DFT results

Task: estimate the DFT-r2SCAN result for Hf<sub>6</sub>ZrNb (space group Amm2).
Answer: 400–700 nm absorption cross section per volume of a sphere in water in the small-particle limit 14 μm²/μm³ and 700–1350 nm absorption cross section per volume of a sphere in water in the small-particle limit 4.0 μm²/μm³

Task: estimate the DFT-r2SCAN result for Ca2Mg3Pd2 (space group C2/m).
Answer: 400–700 nm absorption cross section per volume of a sphere in water in the small-particle limit 38 μm²/μm³ and 700–1350 nm absorption cross section per volume of a sphere in water in the small-particle limit 3.4 μm²/μm³

Q: What does DFT-r2SCAN give for Ca<sub>2</sub>MgRh<sub>4</sub>As<sub>3</sub> (space group P-4m2)?
A: The 400–700 nm absorption cross section per volume of a sphere in water in the small-particle limit is 22 μm²/μm³ and the 700–1350 nm absorption cross section per volume of a sphere in water in the small-particle limit is 5.6 μm²/μm³.

Task: estimate the DFT-r2SCAN result for Zr<sub>2</sub>Zn (space group I4/mmm).
Answer: 400–700 nm absorption cross section per volume of a sphere in water in the small-particle limit 13 μm²/μm³ and 700–1350 nm absorption cross section per volume of a sphere in water in the small-particle limit 4.5 μm²/μm³

Task: estimate the r2SCAN+rVV10 result for LaSe<sub>2</sub>S (space group Cmcm).
Answer: 400–700 nm absorption cross section per volume of a sphere in water in the small-particle limit 39 μm²/μm³ and 700–1350 nm absorption cross section per volume of a sphere in water in the small-particle limit 0.79 μm²/μm³

Q: What does DFT-r2SCAN give for LiCa<sub>2</sub>Pt<sub>4</sub>Ge<sub>3</sub> (space group P-4m2)?
A: The 400–700 nm absorption cross section per volume of a sphere in water in the small-particle limit is 25 μm²/μm³ and the 700–1350 nm absorption cross section per volume of a sphere in water in the small-particle limit is 6.8 μm²/μm³.

Task: estimate the DFT-r2SCAN result for CaIrZn (space group C2/m).
Answer: 400–700 nm absorption cross section per volume of a sphere in water in the small-particle limit 13 μm²/μm³ and 700–1350 nm absorption cross section per volume of a sphere in water in the small-particle limit 4.7 μm²/μm³

Q: What does DFT-r2SCAN give for Zr6AuC4 (space group Cmcm)?
A: The 400–700 nm absorption cross section per volume of a sphere in water in the small-particle limit is 15 μm²/μm³ and the 700–1350 nm absorption cross section per volume of a sphere in water in the small-particle limit is 7.4 μm²/μm³.

Task: estimate the DFT-r2SCAN result for SrPt<sub>2</sub>B<sub>2</sub>C (space group I4/mmm).
Answer: 400–700 nm absorption cross section per volume of a sphere in water in the small-particle limit 15 μm²/μm³ and 700–1350 nm absorption cross section per volume of a sphere in water in the small-particle limit 5.2 μm²/μm³

Q: What does DFT-r2SCAN give for La<sub>3</sub>Pd<sub>8</sub>Zn (space group R3m)?
A: The 400–700 nm absorption cross section per volume of a sphere in water in the small-particle limit is 14 μm²/μm³ and the 700–1350 nm absorption cross section per volume of a sphere in water in the small-particle limit is 4.7 μm²/μm³.

Q: What does DFT-r2SCAN give for LaAuGa3 (space group I4mm)?
A: The 400–700 nm absorption cross section per volume of a sphere in water in the small-particle limit is 13 μm²/μm³ and the 700–1350 nm absorption cross section per volume of a sphere in water in the small-particle limit is 4.3 μm²/μm³.

Q: What does DFT-r2SCAN give for Y<sub>6</sub>Mg<sub>5</sub>Sb (space group Cmmm)?
A: The 400–700 nm absorption cross section per volume of a sphere in water in the small-particle limit is 19 μm²/μm³ and the 700–1350 nm absorption cross section per volume of a sphere in water in the small-particle limit is 4.9 μm²/μm³.